{"formula": "ordered Rb₀.₅K₀.₅CoSe₂", "sg": "No. 5", "xc": "DFT-HSE06", "calculated energy gap [eV]": 0.00}
{"formula": "Cr₂MnAl", "sg": "No. 71", "xc": "DFT-HSE06", "calculated energy gap [eV]": 0.00}
{"formula": "CsTbSiS₄", "sg": "No. 19", "xc": "DFT-HSE06", "remark": "4f levels left out", "calculated energy gap [eV]": 3.90}
{"formula": "Rb2CaCuBr6", "sg": "P4/mmm", "xc": "DFT-HSE06", "calculated energy gap [eV]": 0.00}
{"formula": "Cs2CdTe2", "sg": "Ibam", "xc": "DFT-HSE06", "calculated energy gap [eV]": 2.84}
{"formula": "ordered In₀.₅Al₀.₅Te", "sg": "No. 122", "xc": "DFT-HSE06", "calculated energy gap [eV]": 1.64}
{"formula": "Cs5Rb3Br8", "sg": "R-3m", "xc": "DFT-HSE06", "calculated energy gap [eV]": 5.50}
{"formula": "WMo₂Br₁₂", "sg": "No. 162", "xc": "DFT-HSE06", "calculated energy gap [eV]": 1.29}
{"formula": "MnNiCuGa", "sg": "No. 216", "xc": "DFT-r2SCAN", "calculated energy gap [eV]": 0.00}
{"formula": "ordered Zr₀.₅Ti₀.₅In₀.₅Al₀.₅", "sg": "No. 99", "xc": "DFT-r2SCAN", "calculated energy gap [eV]": 0.00}
{"formula": "Fr2Mg2Te3", "sg": "C2/m", "xc": "r2SCAN+rVV10", "calculated energy gap [eV]": 1.95}
{"formula": "Ti₃RhIr₂", "sg": "No. 65", "xc": "DFT-r2SCAN", "calculated energy gap [eV]": 0.00}